Task: estimate the PET-OMat-S+D3(BJ) (machine-learned potential) result for mercurous sulfate (Hg<sub>2</sub>SO<sub>4</sub>) [P2/c, monoclinic] (-3% biaxial strain in the (001) plane).
Answer: E<sub>strained</sub> − E<sub>unstrained</sub> 4.492 meV atom⁻¹ and half-trace of the in-plane stress tensor (compression negative) -1.265 GPa